Computed values

Crystal & Space group & Functional & Volume per atom [Å3/atom] \\
\hline
Ge$_2$NbPt$_2$ & I4/mmm, tetragonal & HSE06 & 16.5 \\